First-principles data

When tetragonal ScZrIn₆ (P4/mmm) is calculated with PET-MAD-S 1.6 (machine-learned potential), the lowest optical phonon frequency at Γ (imaginary shown as negative) is 56.61 cm^-1.